Computed values

harmonic transition-state theory on rev-vdW-DF2 gives dissociation of adsorbed BBB into B2* and B* on Al-terminated Al3Ta(110) (remark: this method missed its lab check on barriers) a log10 of the forward rate coefficient in s⁻¹ at 200 °C of -4.5, a log10 of the forward rate coefficient in s⁻¹ at 300 °C of -1.4, a log10 of the forward rate coefficient in s⁻¹ at 400 °C of 0.8 and a log10 of the reverse rate constant in s⁻¹ at 300 °C, per site at unit coverages of 7.1.
PBEsol gives the O site occupied by C in a stack of amorphous HfO2 between two TaN(001) contacts (2.1 Å from the outermost atomic plane of the electrode at interface 1, coordinated by 3 Hf and 1 Ta, 8.0×10¹³ cm⁻²) (remark: one site in one model; only its sign was checked against measurements) a Δφbn (positive if EWF rises) of -0.03 eV.
r²SCAN predicts that an O atom (bonded to 1 In, 1 Ga and 2 Zn; 3.64 Å from the defect) at an O vacancy holding two H (charge 0; as two H on metals; the missing O was bonded to 2 In, 1 Ga and 1 Zn; nearest metals Zn at 2.0 Å, Ga at 2.4 Å, In at 2.5 Å, In at 2.5 Å and Ga at 3.3 Å) in InGaZnO4 (amorphous, low density, 4.75 g/cm³) (remark: not checked against measurements; a learned potential made the glass; with the core hole its sign may differ) has an initial-state O 1s core-level shift (CLS) from the mean O binding energy in the defect-free film of 0.13 eV and an O 1s binding energy shift in the initial-state approximation, relative to the same atom without the defect of 0.11 eV.
harmonic transition-state theory on RPBE//rev-vdW-DF2 gives MoO2Br2* + Si* → MoO2Br* + SiBr* on Si-terminated tetragonal MoSi2(112) (remark: the surface itself rearranges) a log10 of the reverse rate constant in s⁻¹ at 300 °C, per site at unit coverages of -3.6.
ωB97X-D3(BJ) predicts that gaseous Ru(C6H6)(cod)⁺ (doublet, cation of: (benzene)(1,5-cyclooctadiene)ruthenium) has a zero-point energy of 7.877 eV.
r²SCAN predicts that O interstitial in an amorphous In-Ga mixed oxide (In:Ga = 1:1 by moles of metal) (charge 0, as a peroxide ion, with O bonded to Ga at 1.90 Å, In at 2.43 Å, and O bonded to In at 2.12 Å, In at 2.14 Å) (remark: a learned potential made the glass) has an O–O bond distance of 1.452 Å, an ω_max of the defect (harmonic, host fixed) of 928 cm⁻¹ and an average Bader effective charge of the O in question of -0.70 e.
LAK on r²SCAN geometries gives an O atom (bonded to 4 In at 2.11 to 2.35 Å) in amorphous-phase In2O3 (no defects, quench #4) (remark: such values missed their lab check; a learned potential made the glass) a ¹⁷O QCC (C_Q) of 2.92 MHz.
B3LYP-D4/C-PCM with no outer waters predicts that aqueous [Fe(OH)4]⁻ (tetrahedral, sextet) has an oxygen–hydrogen bond length for the most positive hydrogen of 0.969 Å, a ZPVE of 127.0 kJ/mol, a harmonic wavenumber of the symmetric Fe–ligand stretch of 543 cm⁻¹ and a coordination number of Fe of 4.
r²SCAN+rVV10 predicts that NH3 on Si(100)-(2×1) with each dimer atom capped by a single Cl (molecular adsorbate, areal density 0.85 nm⁻²) has a minimum N-Si distance between adsorbate N and surface Si of 2.18 Å, a N-H(ads)···Cl hydrogen bond length (shortest, H···Cl) of 2.42 Å and a largest change in N-H bond length on adsorption of 0.006 Å.
r²SCAN+rVV10 gives a top Hf atom (originally bonded to 6 F) carrying 2 CO on (100) HfF4 (cell area 1.52 nm²) a Bader charge of the Hf atom of 2.89 e, a summed ligand Bader charge of 0.11 e, an outward displacement of the Hf atom of 0.07 Å, a shortest bond length between the Hf atom and the surface of 2.05 Å and a remaining back-bond count of the Hf atom to the surface of 5.
ωB97M-V//ωB97X-D3(BJ) predicts that the gas-phase ion-pair formation e⁻ + Si(nPr)Cl → Si(nPr)⁺ + Cl⁻ + e⁻ (remark: not checked against measurements) has a thermodynamic energy threshold E_thr at 0 K of 7.48 eV.
r²SCAN gives O at the Σ13 (320)[001] symmetric tilt grain boundary in fcc Cu (substituting on the most compressed Cu site, one solute atom per 0.69 nm²) (remark: this method missed its lab check) a solute trapping energy relative to an interstitial site in bulk Cu, negative if trapped of -1.02 eV.